Simulation summary

Formula  Space group  Theory  Shear elastic modulus [GPa]  E-modulus [GPa]  Poisson ratio  ρ [g/cc]  Bulk modulus [GPa]  Universal anisotropy index A^U
Pd3CuTe6  R3  r2SCAN  16.6  46.5  0.40  7.74  73.6  1.3
Al4RhSr  Pmma  r2SCAN  46.4  113  0.22  4.18  63.1  0.80
InZnLa2  P4/mmm  r2SCAN  24.0  61.8  0.29  6.63  48.8  1.2
Mn4CrNb5  P4/mmm  r2SCAN  97.7  255  0.31  8.52  218  0.65
Mo3Ti5  Pmm2  r2SCAN  24.0  68.4  0.42  6.69  150  10
Pt7In  Fm-3m  r2SCAN  55.3  154  0.39  19.5  244  0.20
AlPdMg4  I422  r2SCAN  17.5  48.1  0.37  3.27  62.5  24
AuPtPdV  P4mm  r2SCAN  58.2  157  0.35  14.8  178  0.59
AlTaNi2  P63/mmc  r2SCAN  106  271  0.28  10.2  208  0.12
In2NiCa  Cmcm  r2SCAN  34.7  88.2  0.27  6.40  62.3  0.50
Mg2In3CrS8  R-3m  r2SCAN  30.0  79.5  0.32  3.86  75.2  0.97
Al3VHf2  R-3m  r2SCAN  104  245  0.18  7.80  128  0.06